Compound	System	Theory	Remark	Result
OH-terminated amorphous SiO2 (4.1 OH/nm²)	reaction O-H* + O-ZrCl3* → (O)2ZrCl2* + HCl (later ligand exchange; following O-H* + ZrCl4 → O-ZrCl3* + HCl; the grafted Zr is bonded to one O and one OH of the surface), 1.45 nm² surface cell	r2SCAN+rVV10	this method missed its lab check on barriers; a higher saddle may lie on the way; one patch of a glass that a learned potential made; the saddle may be that of another motion	activation barrier 0.54 eV; reverse barrier (from the adsorbed products) 0.00 eV; overall barrier (largest rise from any state to a later one, desorption included) 0.92 eV
Si(001)-(2×1) with SB steps having rebonded edges and H passivation away from the reaction site	reaction NH3(g) → NH2* + H* (dissociative adsorption) at the two atoms of the upper terrace's last dimer (bare Si and bare Si), 4.73 nm² surface cell	HSE06-D3(BJ)//r2SCAN+rVV10	r2SCAN+rVV10 missed its lab check on barriers	activation barrier (from the adsorbed state) 0.78 eV; transition-state energy (relative to the separated reactants) -0.47 eV; reverse barrier 1.78 eV